Computed values

Formula & Symmetry & System & Method & Computed electronic band gap [eV] \\
\hline
Si1−xGex (x = 0.891) & Fd-3m & disordered solid solution & HSE06 & 0.91 \\
RuY2 & I4/mmm & - & r²SCAN+rVV10 & 0.00 \\
Ga0.75B0.25N & P63mc & random alloy & HSE06 & 3.63 \\
Bi1.429Sb2.571GeTe7 & P-3m1 & disordered solid solution & HSE06 & 0.70 \\
VxMo1−xP4 (x = 0.75) & C2/c & disordered solid solution & HSE06 & 0.85 \\
CaIr0.25Pt0.75O3 & Cmcm & random alloy & HSE06 & 1.95 \\
InxGa1−xSe (x = 0.375) & P6_3/mmc & disordered solid solution & HSE06 & 1.56 \\
(YxGd1−x)2O3 (x = 0.375) & Ia-3 & disordered solid solution & HSE06 & 5.28 \\
CdxMg1−xTe (x = 0.114) & F-43m & disordered solid solution & HSE06 & 3.07 \\
AgxCu1−xAlO2 (x = 0.5) & R-3m & disordered solid solution & HSE06 & 3.02 \\
Sc2Te0.75S2.25 & Fddd & random alloy & HSE06 & 1.20 \\
PtxNb1−xSe2 (x = 0.619) & P-3m1 & disordered solid solution & HSE06 & 0.29 \\
CrSrF4 & I4/mcm & - & r²SCAN+U & 3.21 \\
Bi2S6O21 & P-1 & - & r2SCAN & 4.92 \\
Sr3VMnO7 & I4/mmm & disordered solid solution & HSE06 & 2.00 \\
HfxV1−xO2 (x = 0.75) & P2_1/c & disordered solid solution & HSE06 & 2.89 \\